[HSE06] orthorhombic Cu21 Ge1 Si2 [Immm]: theoretical bandgap = 0.00 eV
[LDA] monoclinic yttrium scandium aluminum nitride Y2Sc2AlN5 [C2/m], (100) face, thickness t = 14.1 Å: theoretical bandgap = 0.00 eV
[BEEF-vdW] tetragonal W-Ru-Pt compound W2RuPt [I4/mmm], (100) face, thickness t = 3.9 Å: theoretical bandgap = 0.00 eV
[HSE06] orthorhombic Ge1 La2 S5 [Pbam], (100) face, thickness t = 7.7 Å: theoretical bandgap = 1.43 eV
[AM05] SrNiCu2Ga4 [R-3m], (10-10) surface, 5.9 Å film: theoretical bandgap = 0.00 eV
[HSE06] tetragonal Y-Cu-Ga compound YCu2Ga2 [P4/nmm], (100) face, thickness t = 4.0 Å: theoretical bandgap = 0.00 eV
[HSE06] monoclinic Cu2 Hg1 S3 Se1 Sn1 [Cm]: theoretical bandgap = 0.76 eV
[HSEsol+SOC] Cs3IrF6 [C2/m], (010) surface, 9.6 Å film: theoretical bandgap = 2.91 eV
[HSE06] rhombohedral Cd4 Hg1 S3 Se2 [R3m], (010) face, thickness t = 8.4 Å: theoretical bandgap = 2.24 eV
[HSE06] Ir-Co compound Ir3Co, (100) slab, thickness ≈ 8 Å: theoretical bandgap = 0.00 eV
[HSEsol] monoclinic gold indium gallium antimonide Au3InGaSb [P2_1/m], (001) face, thickness t = 8.1 Å: theoretical bandgap = 0.00 eV
[HSE06] Fe4RhPd4 [I4/mmm]: theoretical bandgap = 0.00 eV